| Compound | Case | Functional | Remark | Change in work function on coating [eV] |
|---|---|---|---|---|
| bare Cu(100) | ordered monolayer of the phosphonic acid C10H6F17O3P (R-PO(OH)2 → RPO3H* + ½ H2, R = 1H,1H,2H,2H-perfluorodecyl), 2.63 molecules per nm², 1 per cell | r2SCAN+rVV10 on rev-vdW-DF2 geometries | this kind of calculation missed its lab check; such changes were mostly too negative | 0.26 |